| formula | space group | case | theory | strain normal to the (001) plane [%] |
|---|---|---|---|---|
| Ti4Ni3P8 | P-4m2 | -2.4% biaxial strain in the (001) plane | PBE | 2.441 |